SiH<sub>2</sub>OC(CF<sub>3</sub>)(CHC(CF<sub>3</sub>)(O))(a) → SiHOC(CF<sub>3</sub>)(CHC(CF<sub>3</sub>)(O))(a) + H(a) on iridium(100)
functional: harmonic transition-state theory on RPBE//rev-vdW-DF2
remark: no saddle was found on the path
log10(k<sub>1</sub>/s⁻¹), forward step, T = 200 °C: 13.0
log10(k<sub>1</sub>/s⁻¹), forward step, T = 300 °C: 13.1
log10(k<sub>1</sub>/s⁻¹), forward step, T = 400 °C: 13.1
log10 of the backward rate constant in site⁻¹ s⁻¹ at 300 °C and unit coverages: 1.4

the reaction Ru(cymene)(tmm)* → Ru(cyclo[C(C(CH3)2)CHCHC(CH3)CHCH])(tmm)* + H* on Ru(0001) precovered with 1.9 tmm per nm², 1.59 nm² cell, cymene: p-cymene, tmm: trimethylenemethane
functional: harmonic transition-state theory on optB88-vdW//rev-vdW-DF2
remark: the same calculation in rev-vdW-DF2 missed its lab check on clean surfaces' barriers; the barrier may be too high, as the path starts above the reactants' lowest state; may be too fast, as any rise to the separated fragments isn't counted
log10(k<sub>1</sub>/s⁻¹), forward step, T = 200 °C: -1.0
log10(k<sub>1</sub>/s⁻¹), forward step, T = 300 °C: 1.2
log10(k<sub>1</sub>/s⁻¹), forward step, T = 400 °C: 2.9

Pt(C<sub>2</sub>H<sub>5</sub>)F<sub>5</sub>* + H* -> PtF<sub>5</sub>* + C<sub>2</sub>H<sub>6</sub>* on Pt (111)
functional: harmonic transition-state theory on r2SCAN+rVV10//rev-vdW-DF2
remark: the same calculation in rev-vdW-DF2 missed its lab check on barriers; only an estimate, as no saddle converged
log10 of the forward rate constant in site⁻¹ s⁻¹ at 200 °C and unit coverages: -6.8
log10 of the forward rate constant in site⁻¹ s⁻¹ at 300 °C and unit coverages: -3.2
log10 of the forward rate constant in site⁻¹ s⁻¹ at 400 °C and unit coverages: -0.6
log10 of the backward rate constant in site⁻¹ s⁻¹ at 300 °C and unit coverages: -0.2

H<sub>2</sub>O* dissociation to OH* and H* on the PhEt-covered Mo(110) surface (1.7 PhEt/nm²), 1.75 nm² cell, PhEt: ethylbenzene
functional: harmonic transition-state theory on rev-vdW-DF2
remark: this method missed its lab check on clean surfaces' barriers; the search may have missed a lower arrangement of the layer
log10(k<sub>1</sub>/s⁻¹), forward step, T = 200 °C: 9.2
log10(k<sub>1</sub>/s⁻¹), forward step, T = 300 °C: 9.8
log10(k<sub>1</sub>/s⁻¹), forward step, T = 400 °C: 10.2
log10 of the backward rate constant in site⁻¹ s⁻¹ at 300 °C and unit coverages: -2.2

reaction Al(C2H5)2(Cp)* → Al(C2H5)(Cp)* + C2H5* on Al/Cu-terminated θ-CuAl2(101)
functional: harmonic transition-state theory on rev-vdW-DF2
remark: this method missed its lab check on barriers
log10(k<sub>1</sub>/s⁻¹), forward step, T = 200 °C: 7.1
log10(k<sub>1</sub>/s⁻¹), forward step, T = 300 °C: 7.9
log10(k<sub>1</sub>/s⁻¹), forward step, T = 400 °C: 8.5
log10 of the backward rate constant in site⁻¹ s⁻¹ at 300 °C and unit coverages: 6.4
log10 of the reactive sticking coefficient at 300 °C: 0.0

fragmentation of surface-bound Ru(cyclo[CH<sub>2</sub>CHCHCHCHCH]) into Ru and cyclo[CH<sub>2</sub>CHCHCHCHCH] adsorbates on the (110) face of RuAl (Al/Ru-terminated)
functional: harmonic transition-state theory on r2SCAN+rVV10//rev-vdW-DF2
remark: the same calculation in rev-vdW-DF2 missed its lab check on barriers; an adsorbate's ring lies on the surface, and has nearly left its metal; DFT didn't follow the whole path; the slab's lower magnetic state isn't used; further bonds break past the saddle
log10(k<sub>1</sub>/s⁻¹), forward step, T = 200 °C: 0.4
log10(k<sub>1</sub>/s⁻¹), forward step, T = 300 °C: 2.7
log10(k<sub>1</sub>/s⁻¹), forward step, T = 400 °C: 4.3

reaction AlH3(N(CH3)3)* → AlH2(N(CH3)3)* + H* on Al/Ir-terminated IrAl(110) precovered with 6.8 Cl per nm², slab cell with a surface area of 1.02 nm²
functional: harmonic transition-state theory on RPBE//rev-vdW-DF2
remark: it may split as it lands; the saddle has no imaginary mode on a rigid slab; may be too fast, as any rise to the separated fragments isn't counted
log10(k<sub>1</sub>/s⁻¹), forward step, T = 200 °C: 11.8
log10(k<sub>1</sub>/s⁻¹), forward step, T = 300 °C: 11.9
log10(k<sub>1</sub>/s⁻¹), forward step, T = 400 °C: 12.0

elementary step cyclo[C(CH<sub>2</sub>)CHCHCHCH]* → cyclo[C(CH)CHCHCHCH]* + H* on the Hf/N-terminated HfN(100) surface
functional: harmonic transition-state theory on rev-vdW-DF2
remark: this method missed its lab check on barriers
log10(k<sub>1</sub>/s⁻¹), forward step, T = 200 °C: -5.4
log10(k<sub>1</sub>/s⁻¹), forward step, T = 300 °C: -2.2
log10(k<sub>1</sub>/s⁻¹), forward step, T = 400 °C: 0.0
log10 of the backward rate constant in site⁻¹ s⁻¹ at 300 °C and unit coverages: 5.0
log10 of the reactive sticking coefficient at 300 °C: 0.0